Calculated properties

[DFT-r2SCAN] SrCu2Se2 in Pnma: band gap pressure coefficient = 37.2 meV/GPa, theoretical volumetric deformation potential of the energy gap = -2.48 eV, theoretical logarithmic volume derivative of the minimum direct bandgap = -2.48 eV, bulk modulus −V(∂P/∂V) = 66.8 GPa
[r2SCAN+rVV10] C5H8NO4Tl in P21: band gap pressure coefficient = 26.2 meV/GPa, theoretical volumetric deformation potential of the energy gap = -0.52 eV, theoretical logarithmic volume derivative of the minimum direct bandgap = -0.22 eV, bulk modulus −V(∂P/∂V) = 20.0 GPa
[r2SCAN+rVV10] palladium dioxide in R-3m: band gap pressure coefficient = -4.6 meV/GPa, theoretical volumetric deformation potential of the energy gap = 0.26 eV, theoretical logarithmic volume derivative of the minimum direct bandgap = 0.67 eV, bulk modulus −V(∂P/∂V) = 55.7 GPa
[DFT-r2SCAN] CoAgCa2N2 in Pmmm: band gap pressure coefficient = -45.7 meV/GPa, theoretical volumetric deformation potential of the energy gap = 3.96 eV, theoretical logarithmic volume derivative of the minimum direct bandgap = 3.58 eV, logarithmic volume derivative of the magnetic moment = 0.67, bulk modulus −V(∂P/∂V) = 86.6 GPa